Within HSE06, tetragonal CaGaGeRh2 [P4/nmm] is found to have a density of states within about 0.2 eV of the Fermi level of 0.298 states/eV per atom.